1. VRu2Pt in P4/mmm: r2SCAN ε1 at 633 nm -3.2, imaginary part of the dielectric function at 633 nm 52
2. Ba2Zn4In3Sn in P-4m2: r2SCAN ε1 at 633 nm -3.2, imaginary part of the dielectric function at 633 nm 19
3. Sc3PtAl3Ge2 in P-62m: r2SCAN ε1 at 633 nm 11, imaginary part of the dielectric function at 633 nm 21
4. Nb14WIr in Cmmm: r2SCAN ε1 at 633 nm -6.5, imaginary part of the dielectric function at 633 nm 26